Calculated properties

According to optB88-vdW, the (100) facet of Ca2Pt2Ge in Fdd2 (d_slab = 7.3 Å) (remark: doubtful: it includes the strain energy of another functional's geometry) has a surface energy of 1.2 J m-2.
At the HSE06 level, the (11-20) facet of La2LuScO6 in P-6m2 (d_slab = 7.5 Å) shows a surface energy of 1.0 J m-2.